DFT results

According to HSE06 ΔSCF on r²SCAN geometries, interstitial lithium complexed with oxygen-site carbon in β-gallia (charge +1, on the O site with 3 Ga at 1.84 to 1.94 Å, atom: Li with 3 O at 1.75 to 1.87 Å and 4 Ga at 2.42 to 2.56 Å, part of the defect) (remark: such values missed their lab check, which had only other elements) has a Li 1s binding energy minus that of lithium substituting for gallium in charge state -2 of 2.31 eV. According to r²SCAN ΔSCF, a vacant nitrogen site complexed with aluminum-site lithium in AlN (aluminium nitride) (charge -1, atom: Li with 3 N at 1.97 to 1.99 Å, part of the defect) (remark: such values missed their lab check, which had only other elements) has a Li 1s binding energy minus that of lithium substituting for aluminum in charge state -2 of 0.98 eV, an initial-state Li 1s binding-energy shift with respect to the Li_Al defect with charge -2 of 1.06 eV and a core-hole screening contribution to the Li 1s binding-energy shift with respect to substitutional Li_Al with charge -2 of -0.08 eV.